Simulation summary

Calculations on the (100) surface of MgZnSe2 (Pmn2_1, No. 31) (6.1 Å thick film) with HSE06 yield an ionization potential of 6.47 eV.
With r²SCAN-L, we obtain for a neutral missing Si atom (site 1 of 6) in Si6C5Ge (Pm, No. 6) (24-atom supercell) (remark: doubtful: the average over energy may be far from the value at the Fermi level itself, and can even change the other way) a density of states within about 0.4 eV of the Fermi level of 0.059 states/eV per atom.
With PBEsol, we obtain for a neutral Zn antisite on the Pt site in PtZn7 (Fm-3m, No. 225) (32-atom supercell, Zn-rich conditions) a formation energy of 0.38 eV.
With DD-PBE0, we obtain for Ge substituting for Sn in BeSnPAs (I2_12_12_1, No. 24) (1 out of 8) a calculated widest gap near the Fermi level of 1.186 eV and a calculated gap between filled and empty levels of 1.186 eV.